fluorinated m-HfO$_{2}$($\bar{1}$11), F areal density 18.3 × 10¹⁴ cm⁻², ligand transfer F* + BCl3 → Cl* + BFCl2, which hands Cl to a top Hf atom (originally bonded to 5 F and 3 O), A = 1.31 nm² per surface cell / r²SCAN+rVV10 (remark: the starting site has a lower form; the surface is metastable, as it has a lower form) / zero-point correction to the activation barrier (from the adsorbed state) 0.00 eV / zero-point correction to the transition-state energy (relative to the separated reactants) 0.01 eV / zero-point correction to the adsorption energy before reaction 0.02 eV
a-TiO$_{2}$ with an OH site density of 4.1 sites/nm², reaction O-H* + HfCp(OMe)3 → O-Hf(OMe)3* + CpH (HfCp(OMe)3 = (cyclopentadienyl)trimethoxohafnium), slab cell with a surface area of 1.46 nm² / HSE06-D3(BJ)//r²SCAN+rVV10 (remark: not checked against measurements; one patch of a glass that a learned potential made) / reaction energy (from the separated reactants to the adsorbed products) -1.73 eV / reaction energy (from the separated reactants to the separated products) -1.36 eV / desorption energy of the gaseous product 0.38 eV
gaseous GaO2, name: gallium dioxide / PBE0-D3(BJ)//ωB97X-D3(BJ) (remark: not checked against measurements; a ground state's spin is unsure) / adiabatic ionization energy 10.31 eV
Ni3Al (Pm-3m), Cl migration by the interstitial mechanism, under 1 bar of Cl2, as if the solution stayed dilute and no compound formed / PBEsol + harmonic transition-state theory on rescaled r²SCAN geometries and vibrations (remark: not checked against measurements; run without spin, though r2SCAN would give the crystal moments; the small cell strains the interstitial, raising its energy; the small cell strains the saddle, raising its energy) / log10 of the permeability in atoms/(m s) (100 °C) -49.2 / log10 of the permeability in atoms/(m s) (400 °C) -19.5 / log10 of the permeability in atoms/(m s) (800 °C) -5.6
OH-terminated α-Al$_{2}$O$_{3}$(0001) with a bridging-OH coverage of 15.3 per nm², reaction O-H* + Zr(NEtMe)4 → O-Zr(NEtMe)3* + HNEtMe (first ligand exchange), lateral cell area of 1.37 nm² / RPBE//r²SCAN+rVV10 (remark: r2SCAN+rVV10 missed its lab check on barriers) / activation barrier (from the adsorbed state) 0.40 eV / transition-state energy (relative to the separated reactants) 2.03 eV / reverse barrier (from the adsorbed products) 0.04 eV
an isolated pair of neutral Ne and Tc atoms, lowest electronic state found, relative to the separate atoms / scalar-relativistic Hartree-Fock (remark: not checked against measurements) / interaction energy (1.1 Å apart) 49.10 eV / interaction energy (1.2 Å apart) 32.75 eV / interaction energy (1.3 Å apart) 21.99 eV / interaction energy (1.4 Å apart) 15.04 eV / interaction energy (1.5 Å apart) 10.34 eV / interaction energy (1.6 Å apart) 6.951 eV
Ta(NH)Cl$_{2}$* → TaCl$_{2}$* + NH* on TaN(10$\bar{1}$1) (ε phase, N-term.) / rev-vdW-DF2 (remark: this method missed its lab check; the saddle has no imaginary mode on a rigid slab; the barrier may be far too high, as the path may not begin at the reactant's lowest pose) / activation barrier from the adsorbed reactant 0.93 eV
gaseous ZrCl4(NCMe), name: (acetonitrile)tetrachlorozirconium / ωB97M-V//ωB97X-D3(BJ) / change in the cation's energy on relaxing from the neutral's geometry -1.15 eV / change in the anion's energy on relaxing from the neutral's geometry (the anion is in loosely held pieces) -0.61 eV
t-ZrO$_{2}$ (space group P42/nmc) co-doped with 12.5% La and 6.25% Ge on cation sites plus 3.12% compensating V_O per O site, cell and ions relaxed to zero stress, single Zr$_{26}$La$_{4}$Ge$_{2}$O$_{62}$ SQS cell / r2SCAN (remark: not checked against measurements; the tetragonal cell is distorted, and is tetragonal only on average) / calculated band gap (counting any defect levels) 4.24 eV
D022 Al$_{3}$Ti, (101)-oriented D0_22 single crystal, current direction [010], completely diffuse boundary scattering at the surfaces / r²SCAN + a Boltzmann size-effect model (remark: not checked against measurements; its bulk resistivity comes from a calculation that missed its lab check) / square-wire resistivity at 295 K (5 nm wide) 41.1 μΩ cm / square-wire resistivity at 295 K (10 nm wide) 25.3 μΩ cm / square-wire resistivity at 295 K (20 nm wide) 17.1 μΩ cm
HCl-induced scission of the Ge–O linkage of GeH$_{3}$-OH in the aqueous phase, microsolvated by 3 additional H2O, c(preassociated etchant) = 1 mol/L, associative path / DLPNO-CCSD(T)/CBS//B3LYP-D4 plus ωB97M-V/SMD solvation (remark: this method missed its lab check) / Gibbs energy barrier at 25 °C (largest rise from the reactants or any minimum reached first) 32.1 kJ/mol / log10 of the Eyring rate per bond in s⁻¹ (25 °C, 1 mol/L of preassociated etchant) 7.2
amorphous 4:2:3 indium-gallium-zinc oxide, Zn atom (bonded to 5 O; 3.73 Å from the defect) at an O vacancy holding one H (charge +1; as H on metal; the missing O was bonded to 2 In and 1 Zn; nearest metals In at 2.0 Å, Zn at 2.1 Å, In at 2.1 Å, Ga at 3.5 Å and In at 3.5 Å) / HSE06 on r²SCAN geometries (remark: such values missed their lab check; a learned potential made the glass) / quadrupole coupling C_Q of ⁶⁷Zn 21.1 MHz
cubic AsGa, As-site Si (Si$_{As}$), defect charge -1, concentration 1e20 cm⁻³, carrier-phonon scattering not included / HSE06 (partly with r²SCAN force constants) + T-matrix and Boltzmann transport (remark: the same calculation in r2SCAN missed its lab check on dopants that give free carriers; the defect's scattering is probably a little low) / mean phonon-defect scattering rate from the force-constant change alone (0.5 THz) 0.00086 ns⁻¹ / mean phonon-defect scattering rate from the force-constant change alone (1 THz) 0.019 ns⁻¹ / mean phonon-defect scattering rate from the force-constant change alone (1.5 THz) 0.24 ns⁻¹ / mean phonon-defect scattering rate from the force-constant change alone (2 THz) 3.9 ns⁻¹ / mean phonon-defect scattering rate from the force-constant change alone (3 THz) 4.5 ns⁻¹ / mean phonon-defect scattering rate from the force-constant change alone (4 THz) 0.29 ns⁻¹
otherwise H-terminated Si(110), band of the bend of SiH bonded to three Si (2 modes per cell) at the reacting site after the step GeH4(g) → GeH3* + H* (at two bonded surface atoms (bare Si and bare Si)), A$_{cell}$ = 1.3 nm² / PBEsol (remark: not checked against measurements; the product may have lower forms; rough, from few k-points) / infrared intensity (per cell, summed over both in-plane directions) 530 km/mol
Mo (Im-3m), (310) surface, unreconstructed, vicinal to (110) / LDA on rescaled PBEsol geometries (remark: not checked against measurements) / work function 4.17 eV [experiment: work function = 4.13 eV ((310) face, relative to emitter average, field emission)]
2H-Se$_{2}$W (P6$_{3}$/mmc, #194), Se-site Cl (Cl$_{Se}$), chemical potentials referenced to the elemental phases / HSE06 (remark: not checked against measurements) / formation energy with Fermi level in mid gap 1.08 eV / most stable charge with Fermi level in mid gap 1 e / formation energy with Fermi level at valence band top (charge +1) 0.33 eV